Calculations on Ge substituting for C in Mn3SnC (Pm-3m) (1 in 8) with DFT-LDA (remark: doubtful) yield a net spin moment of the cell of 66.67 μB.